tetragonal HfSb$_2$ (hafnium diantimonide) [P4/nmm, #129] by HSE06 hybrid DFT (remark: doubtful) -> density of states within about 0.4 eV of the Fermi level 0.301 states/eV per atom
triclinic InSe$_3$ [P1, #1] by rVV10 -> lowest optical phonon at the zone centre (negative if imaginary) 32.94 cm⁻¹
monoclinic In$_2$SSe$_2$ [C2/m, #12], freestanding sheet, number of layers: 1 by rVV10 -> cleavage energy 0.34 J/m2
monoclinic Al$_3$Ga$_3$P$_4$As$_2$ [Cm, #8], Ge atom occupying a Ga lattice site (Ge$_{\mathrm{Ga}}$) (site 3 of 3), 1-in-9 replacement by rVV10 (remark: doubtful: it includes the strain energy of another functional's geometry) -> substitution energy 1.40 eV